Simulation summary

LDA gives CaZn3O4 (Pm-3m) an average electron effective mass of 0.18 m_0.